ZnSc2ZrN4 (I-4, no. 82) was studied in DFT (PBEsol), where its ΔE_f equals -1.31 eV per atom.
Within HSE12, BaSrCrTaO6 (F-43m, no. 216) (P = 4 GPa) (remark: not the ground state) is found to have a volume of 12.3 Å³/atom.
Within HSE06 hybrid DFT, TiNbRu3Ga (Amm2) is found to have a lowest optical-branch frequency at the BZ center (negative for an imaginary mode) of 136.0 cm^-1.
Within r2SCAN meta-GGA, LiGaSe2 (I-42d, no. 122) is found to have a static ε_r of 8.0.